Simulation summary

DFT-PBEsol predicts that CsRbSnBr₆ (F4̄3m) has a bulk modulus K of 12 GPa.
PET-OMat-S (machine-learned potential) gives Ba₄Sr₂Ca₃ (C2/m) a bulk modulus K of 10 GPa.
MACE-MPA-0 (machine-learned potential) predicts that ZnCdSnGeAs4 (P1) has a bulk modulus K of 55 GPa.
DFT-HSE06 predicts that PtAu (Pmmn) has a bulk modulus K of 201 GPa.
DFT-PBEsol predicts that Hf2MoPtSi2 (Pmn21) has a bulk modulus K of 197 GPa.
rev-vdW-DF2 predicts that As2SSe2 (R-3m) has a bulk modulus K of 41 GPa.
PET-OMat-S (machine-learned potential) predicts that ScPd₇As₂ (I4/mmm) has a bulk modulus K of 135 GPa.
PET-MAD-S 1.6 (machine-learned potential) predicts that Mg3Zn5CdSe9 (P31m) has a bulk modulus K of 54 GPa.
MACE-MPA-0+D3(BJ) (machine-learned potential) predicts that ScBiO₄ (P2/c) has a bulk modulus K of 144 GPa.
PET-OMat-S (machine-learned potential) gives ordered Ba₁.₅Sr₂.₅CaZn (Imm2) a bulk modulus K of 13 GPa.
PET-OMat-S (machine-learned potential) predicts that CrRh2Co (I4/mmm) has a bulk modulus K of 121 GPa.
DFT-HSE06 predicts that Lu₅ScIrO₁₂ (P1) has a bulk modulus K of 163 GPa.
DFT-PBEsol predicts that NiPo (P6₃/mmc) has a bulk modulus K of 105 GPa.
PET-OMat-S (machine-learned potential) predicts that Zr₄GeC₂As (P6̄m2) has a bulk modulus K of 146 GPa.
DFT-PBEsol predicts that ordered Hf₀.₅Ti₃.₅AlN₃ (P3m1) has a bulk modulus K of 210 GPa.
GFN1-xTB (tight binding) gives B₅N₃As₂ (Cm) a bulk modulus K of 249 GPa.
PET-OMat-S (machine-learned potential) predicts that V5Al2 (C2/m) has a bulk modulus K of 154 GPa.
DFT-PBEsol predicts that Mn₃FeCoPd₂Ni (C2/m) has a bulk modulus K of 169 GPa.
PET-OMAD-S (machine-learned potential) predicts that ordered Mo₁.₅W₀.₅Ru₅Cu (Imm2) has a bulk modulus K of 285 GPa.
DFT-PBEsol predicts that CdZn6Te7 (R3m) has a bulk modulus K of 49 GPa.
PET-MAD-S 1.6 (machine-learned potential) predicts that CdHg3SeS3 (R3m) has a bulk modulus K of 53 GPa.
DFT-PBEsol predicts that Pt₂AgTe₃ (P3̄m1) has a bulk modulus K of 64 GPa.
DFT-r2SCAN gives HgCd3S4 (Amm2) a bulk modulus K of 60 GPa.
DFT-PBEsol predicts that Ca₂Cu₄Ga₃Si (P4̄m2) has a bulk modulus K of 84 GPa.
PET-OMat-S (machine-learned potential) predicts that Ti₃W₃Al₂C₄ (P3m1) has a bulk modulus K of 186 GPa.
Stillinger-Weber (force field) predicts that Cd2SeTe (I-42d) has a bulk modulus K of 48 GPa.
MACE-MPA-0 (machine-learned potential) gives ordered Ca₂Co₂Si₀.₅Ge₀.₅N (C2/m) a bulk modulus K of 73 GPa.
PET-OMat-S (machine-learned potential) predicts that ordered RbLiS₀.₅Te₀.₅ (P4mm) has a bulk modulus K of 21 GPa.
MACE-MPA-0 (machine-learned potential) gives BaTaSbO6 (P312) a bulk modulus K of 84 GPa.
PET-OMAD-S (machine-learned potential) predicts that Y3IrPd2Al3 (P-62m) has a bulk modulus K of 101 GPa.
DFT-r2SCAN predicts that AgGa2AsS2 (F222) has a bulk modulus K of 70 GPa.
DFT-PBEsol gives LiCa₄Sc₃ (Cmmm) a bulk modulus K of 26 GPa.